DFT results

Formula & Symmetry & Functional & Result \\
\hline
magnesium vanadium oxide MgVO$_3$ & #63 & HSE06 & total magnetic moment per atom 0.20 μB/atom \\
As3 Cd2 P1 Pb1 Si1 & #1 & TASK & harmonic average of the effective mass of holes over crystal directions 0.134 m_0 \\